Calculated properties

## Ni15Sb4Sn (space group P4/mmm)
r2SCAN results
mean Bader charge (Ni): -0.12 e
mean Bader charge (Sn): 0.56 e
mean Bader charge (Sb): 0.31 e

## InMgMnO4 (space group P4122)
r2SCAN+U results
nearest neighbours (Mn–O): 1.95 Å
nearest neighbours (Mg–O): 2.04 Å
nearest neighbours (In–O): 2.05 Å

## La8Sb3P3 (space group C2)
r2SCAN+rVV10 results
plasma frequency: 1.58 eV
rms Fermi velocity: 1.85 ×10⁵ m/s
resistivity times mean free path: 39.3 ×10⁻¹⁶ Ω m²
lowest plasma frequency: 1.34 eV
highest plasma frequency: 1.89 eV
resistivity times mean free path along best axis: 28.6 ×10⁻¹⁶ Ω m²

## CrIn2Se6Zr2 (space group C2/m)
r2SCAN+rVV10 results
mean Bader charge (In): 0.70 e
mean Bader charge (Cr): 1.16 e
mean Bader charge (Zr): 1.98 e
mean Bader charge (Se): -1.09 e